DFT results

triclinic USe₂Br₂ (P1̄) / r2SCAN+rVV10 / net magnetization 0.00 μ_B/atom
tetragonal Mg₂Rh₅B₂As (P4/mbm) / r2SCAN / real part of the dielectric constant at a wavelength of 633 nm 4.2 / absorptive part ε2 of the complex permittivity for 633 nm light 19
cubic Sc₆Ru₇Al₁₆ (Fm3̄m) / r2SCAN / volume per atom 16.1 Å³/atom
cubic TiRhIrZn (F4̄3m) / r2SCAN / nearest-neighbour bond length d(Rh–Zn) 2.63 Å / nearest-neighbour bond length d(Ti–Ir) 2.63 Å / nearest-neighbour bond length d(Ti–Rh) 2.63 Å
hexagonal NbIrP (P6̄2m), Ir-193 Mossbauer data / r2SCAN / Ir Mössbauer shift δ (w.r.t. Ir metal) -0.38 mm/s
orthorhombic LaRhAu (Pmma) / r2SCAN / average partial charge on lanthanum by Bader partitioning 1.63 e / average partial charge on rhodium by Bader partitioning -0.84 e / average partial charge on gold by Bader partitioning -0.79 e
orthorhombic NiCu₅Zn₆ (Immm) / r2SCAN / real part of the dielectric constant at a wavelength of 633 nm -14 / absorptive part ε2 of the complex permittivity for 633 nm light 7.1
orthorhombic BaCu(SeO₃)₂ (Pmn2₁) / r2SCAN+U / heat of formation -1.52 eV/atom
monoclinic KNaCuP₂O₇ (P2₁/c) / r2SCAN / energy above hull (E_hull) 0.0 meV per atom / E_coh per atom 4.90 eV/atom / ρ 3.02 g/cc
NiCu6 (R-3m) / r2SCAN / shortest Cu–Cu distance 2.43 Å / nearest-neighbour bond length d(Ni–Cu) 2.44 Å
tetragonal K₂FeGeTe₄ (I4̄2m) / r2SCAN+rVV10 / basal-plane hole effective mass 14 m0 / hole effective mass along the c axis 0.38 m0
monoclinic NaBe₂InF₈ (C2/m) / r2SCAN with spin–orbit coupling / spin-splitting energy ΔE (VB) 0.00 meV / α (VB spin splitting) 0.00 eV Å / conduction band spin-splitting energy 0.00 meV / spin-splitting coefficient α for conduction electrons 0.00 eV Å
monoclinic RbInO (C2/m) / HSE06 / calculated band gap 1.11 eV
trigonal TlHgGaF₆ (P312) / r2SCAN shifted to the HSE06 gap / refractive index n (λ → ∞) 1.61 / high-frequency relative permittivity 2.60 / refractive index at 589 nm 1.64 / long-wavelength Δn 0.019 / birefringence at 589 nm 0.017 / V-number 29
orthorhombic SrLa₂O₄ (Cmcm) / r2SCAN / elastic modulus c44 52.3 GPa / elastic modulus c55 3.4 GPa / elastic modulus c66 27.0 GPa
orthorhombic Ni₆Zn₅Si (Immm) / r2SCAN / ħω_p 5.33 eV / root-mean-square Fermi velocity 5.82 ×10⁵ m/s / ρλ 11.3 ×10⁻¹⁶ Ω m² / minimum plasma energy ħω_p 4.43 eV / ωp,max 6.37 eV / ρ × λ (best axis) 8.10 ×10⁻¹⁶ Ω m²
monoclinic Ni₆Rh₂Zn (C2/m) / r2SCAN / PDOS(EF) of nickel 3d orbitals per eV per atom of Ni 0.88 / PDOS(EF) of rhodium 4d orbitals per eV per atom of Rh 0.79 / PDOS(EF) of zinc 3d orbitals per eV per atom of Zn 0.019
rhombohedral Pb₄CmF₁₁ (R3m) / r2SCAN / effective mass of conduction electrons within the a–b plane 14 m0
Rb2LiInP2 (Ibam) / r2SCAN+rVV10 / heat of formation -0.63 eV/atom
monoclinic C₁₅H₁₈ClF₂NO (C2) / r2SCAN+rVV10 / calculated band gap 4.09 eV
tetragonal CeCrTiO₆ (P4₂nm) / r2SCAN+U / volume per atom 11.7 Å³/atom
V8Al (I4/mmm) / r2SCAN / logarithmic volume derivative of the magnetic moment 8.26 / bulk modulus B 138 GPa
monoclinic Al₂O₃ (C2/c) / r2SCAN / energy offset between the first and second valence bands 0.00 eV
monoclinic Rb₂PuAs₂O₆ (C2/m) / HSE06 / calculated band gap 2.72 eV
tetragonal LaMg₂PtAu (I4mm) / r2SCAN / Mg quadrupolar coupling constant CQ (absolute value) 2.58 MHz / max. NQR freq. (Mg) 0.724 MHz
tetragonal Zr₄FeSi (P4/mcc) / r2SCAN / volume per atom 19.3 Å³/atom
C5H10N10O2 (P-1) / r2SCAN+rVV10 / mh* at 27° from [111] 8.7 m0 / mh* at 5° from [11̄1̄] 21 m0 / mh* at 16° from [011̄] 25 m0
trigonal KSiBO₄ (P31c) / r2SCAN / energy above hull (E_hull) 25 meV per atom / E_coh per atom 6.01 eV/atom / ρ 2.89 g/cc
triclinic C₆H₄Cl₄GaNSTe (P1̄) / r2SCAN+rVV10 / Ga quadrupolar coupling constant CQ (absolute value) 4.98 MHz / max. NQR freq. (Ga) 2.84 MHz / principal EFG component Vzz at the Te site 57.8 ×10²¹ V/m² / quadrupole asymmetry parameter for tellurium 0.81 / principal EFG component Vzz at the S site 9.73 ×10²¹ V/m² / quadrupole asymmetry parameter for sulfur 0.08
tetragonal BaNbAs (P4/nmm) / r2SCAN+rVV10 / n(As 4p) per atom summed over filled states 4.2 / normalized first moment of the occupied As 4p projected density of states about EF -3.30 eV
orthorhombic Lu(SeO₃)Cl (Pnma) / HSE06 / calculated band gap 6.00 eV
tetragonal Cs₂CaEuBi₂ (P4̄m2) / r2SCAN+rVV10 / effective mass of conduction electrons within the a–b plane 0.24 m0 / me* along c 0.30 m0